formula; symmetry; case; method; volume per atom [Å³ per atom]
Cr4ZrSe8; P-3m1; spins ferromagnetic; PBEsol; 19.4